Calculated properties

We ran r2SCAN on interstitial Sn in amorphous Zr2Al2O7 (charge +2 e, most stable site in each amorphous cell, cell-averaged) (remark: this method missed its lab check; a learned potential made the glass) and found that its distance from Sn to its nearest atom is 2.09 Å.